Computed values

## Sb6O5F8 (P1)
r2SCAN and r2SCAN+rVV10 results
refractive indices for light polarised (at θ = 83° from z and φ = −90° from x): 1.762
refractive indices for light polarised (at θ = 9° from z and φ = 54° from x): 1.796
refractive indices for light polarised (at θ = 85° from z and φ = 179° from x): 1.936

## ZrTiS6 (Pm)
r2SCAN and r2SCAN+rVV10 results
refractive indices for light polarised (along z): 2.432
refractive indices for light polarised (along a): 2.902
refractive indices for light polarised (along b): 3.219

## orthorhombic HgGeSe (Pmn2$_{1}$, orthorhombic)
r2SCAN results
refractive indices for light polarised (along a): 3.485
refractive indices for light polarised (along b): 3.776
refractive indices for light polarised (along c): 3.805

## Cd5(BO3)3Cl (Cm)
r2SCAN results
refractive indices for light polarised (at θ = 20° from z and φ = 180° from x): 1.843
refractive indices for light polarised (along b): 1.897
refractive indices for light polarised (at θ = 70° from z and φ = 0° from x): 1.932

## HfZrO4 (I41md)
r2SCAN results
refractive indices for light polarised (across c): 2.253
refractive indices for light polarised (along c): 2.133

## tetragonal AgCu$_{2}$TaS$_{4}$ (P-42m, tetragonal)
r2SCAN results
refractive indices for light polarised (across c): 2.342
refractive indices for light polarised (along c): 2.225

## orthorhombic K$_{2}$ZnCl$_{4}$ (potassium tetrachlorozincate) (Pna2$_{1}$, orthorhombic)
r2SCAN and r2SCAN+rVV10 results
refractive indices for light polarised (along a): 1.602
refractive indices for light polarised (along b): 1.574
refractive indices for light polarised (along c): 1.592

## Cu2B2SeS3 (C2)
r2SCAN results
refractive indices for light polarised (at θ = 86° from z and φ = 0° from x): 2.802
refractive indices for light polarised (along b): 2.837
refractive indices for light polarised (at θ = 4° from z and φ = 180° from x): 2.887